First-principles data

formula & symmetry & system & theory & remark & result \\
\hline
trigonal HfSeTe & P3m1 & - & PBE+D3(BJ) & - & electronic DOS in a window of about ±0.4 eV centered on the Fermi energy 0.216 states/eV per atom \\
Sn4As3P & Pm-3m & Al substituting for Sn (next to 6 As), 1 in 16 & DFT (LDA) & - & electronic DOS in a window of about ±0.4 eV centered on the Fermi energy 0.340 states/eV per atom \\
costibite cobalt antimony sulfide & - & Mn_Co, on 1 of 8 sublattice sites & DFT-PBEsol & - & electronic DOS in a window of about ±0.4 eV centered on the Fermi energy 0.331 states/eV per atom; spin polarisation near the Fermi level -18.15 %; net spin magnetisation per cell 1.279 Bohr magnetons; highest spin magnetic moment among all atomic sites 1.319 Bohr magnetons \\
B33 ZrNi & Cmcm & - & DFT-PBEsol & doubtful: the average over energy may be far from the value at the Fermi level itself, and can even change the other way & electronic DOS in a window of about ±0.4 eV centered on the Fermi energy 0.818 states/eV per atom \\
GeC3Si6 & Cm & neutral Si vacancy (site 5 of 6), 30-atom cell & GFN1-xTB (tight binding) & - & electronic DOS in a window of about ±0.4 eV centered on the Fermi energy 0.215 states/eV per atom \\
LaPrZn6Si4 & P6/mmm & - & DFT-PBEsol & - & electronic DOS in a window of about ±0.4 eV centered on the Fermi energy 0.909 states/eV per atom; spin polarisation near the Fermi level 47.96 %; highest spin magnetic moment among all atomic sites 2.077 Bohr magnetons \\
tetragonal La6In2CO & P4/mmm & Ba_La (next to 2 C), with 8.33% barium & RPBE & - & electronic DOS in a window of about ±0.4 eV centered on the Fermi energy 0.653 states/eV per atom \\
rhombohedral HfZrC2 & R-3m & Mo_Zr, +1% equibiaxial strain in (0001) ∥ cubic {111}, replacing 1 in every 8 & DFT-PBE & - & electronic DOS in a window of about ±0.4 eV centered on the Fermi energy 0.212 states/eV per atom \\
cubic NaMg4Sc & F-43m & - & DFT-PBE & - & electronic DOS in a window of about ±0.4 eV centered on the Fermi energy 0.784 states/eV per atom \\
PtPdSe3Te & P21 & - & DFT (LDA) & - & electronic DOS in a window of about ±0.4 eV centered on the Fermi energy 0.293 states/eV per atom \\
orthorhombic NbZr3O8 & Pmm2 & neutral v_O (site 2 of 6), supercell of 24 atoms & DFT (r2SCAN) & doubtful & electronic DOS in a window of about ±0.4 eV centered on the Fermi energy 0.322 states/eV per atom \\
orthorhombic Ti2SiGe & Pmmm & Sb_Ge, with 25% antimony & DFT (LDA) & - & electronic DOS in a window of about ±0.4 eV centered on the Fermi energy 0.670 states/eV per atom \\
orthorhombic W3MoSi8 & Pmmm & neutral v_W (site 2 of 2), supercell of 24 atoms & DFT (r2SCAN) & - & electronic DOS in a window of about ±0.4 eV centered on the Fermi energy 0.133 states/eV per atom \\
LiC6 & Cmmm & - & GFN1-xTB (tight binding) & - & electronic DOS in a window of about ±0.4 eV centered on the Fermi energy 0.181 states/eV per atom \\
TiMoS4 & P-6m2 & neutral Mo vacancy, 24-atom cell & GFN1-xTB (tight binding) & doubtful: it relaxed to a cell whose proportions differ from the given one's by over 8% & electronic DOS in a window of about ±0.4 eV centered on the Fermi energy 0.637 states/eV per atom \\
orthorhombic CoNi4Al2Si3 & Amm2 & Ag_Ni (next to 2 Al, 6 Ni and 6 Si), with 12.5% silver & DFT (LDA) & - & electronic DOS in a window of about ±0.4 eV centered on the Fermi energy 0.381 states/eV per atom \\
monoclinic NbVW2 & P2/m & Re_W (next to 4 V and 4 W), with 6.25% rhenium & r2SCAN+SOC & - & electronic DOS in a window of about ±0.4 eV centered on the Fermi energy 0.714 states/eV per atom \\
fluorite-type PtGa2 & - & Co_Pt, on 1 of 8 sublattice sites & DFT (r2SCAN) & doubtful & electronic DOS in a window of about ±0.4 eV centered on the Fermi energy 0.431 states/eV per atom \\
tetragonal Ni2B (dinickel boride) & I4/mcm & Cu_Ni, on 1 of 16 sublattice sites & DFT (r2SCAN) & - & electronic DOS in a window of about ±0.4 eV centered on the Fermi energy 0.576 states/eV per atom \\
hexagonal TaSiC2 & P63mc & - & DFT (LDA) & - & electronic DOS in a window of about ±0.4 eV centered on the Fermi energy 0.358 states/eV per atom \\
orthorhombic WIrO4 & Cmmm & - & DFT-PBE & - & electronic DOS in a window of about ±0.4 eV centered on the Fermi energy 0.310 states/eV per atom \\
hexagonal NbWAlC & P-6m2 & neutral Nb_W, supercell of 32 atoms & DFT-PBE & - & electronic DOS in a window of about ±0.4 eV centered on the Fermi energy 0.434 states/eV per atom \\
β-titanium(III) chloride & - & neutral v_Ti, supercell of 24 atoms & DFT-PBEsol & doubtful: the average over energy may be far from the value at the Fermi level itself, and can even change the other way & electronic DOS in a window of about ±0.4 eV centered on the Fermi energy 0.103 states/eV per atom \\
hcp magnesium metal & - & - & WC & - & electronic DOS in a window of about ±0.4 eV centered on the Fermi energy 0.394 states/eV per atom \\
cubic RbWO3 & Pm-3m & - & DFT (LDA) & - & electronic DOS in a window of about ±0.4 eV centered on the Fermi energy 0.198 states/eV per atom \\
tetragonal MoGeSi & I4mm & W_Mo, with 20% tungsten & DFT (LDA) & - & electronic DOS in a window of about ±0.4 eV centered on the Fermi energy 0.201 states/eV per atom \\
monoclinic Y2AlSi2 & C2/m & As_Si, on 1 of 14 sublattice sites & DFT-PBEsol & - & electronic DOS in a window of about ±0.4 eV centered on the Fermi energy 0.402 states/eV per atom \\
Cr4GaAlC2 & P-6m2 & - & DFT (r2SCAN) & - & electronic DOS in a window of about ±0.4 eV centered on the Fermi energy 0.805 states/eV per atom \\
TaNbC & Cm & - & DFT-PBEsol & - & electronic DOS in a window of about ±0.4 eV centered on the Fermi energy 0.428 states/eV per atom \\
triclinic Ga4PAsSb2 & P1 & neutral v_Sb (site 2 of 2), supercell of 32 atoms & DFT-PBEsol & - & electronic DOS in a window of about ±0.4 eV centered on the Fermi energy 0.123 states/eV per atom \\
trigonal HfTaS3Se & P3m1 & - & DFT (r2SCAN) & - & electronic DOS in a window of about ±0.4 eV centered on the Fermi energy 0.303 states/eV per atom \\
monoclinic Co5Pd2 & C2/m & - & DFT (LDA) & - & electronic DOS in a window of about ±0.4 eV centered on the Fermi energy 1.178 states/eV per atom; spin polarisation near the Fermi level -60.39 %; highest spin magnetic moment among all atomic sites 1.724 Bohr magnetons \\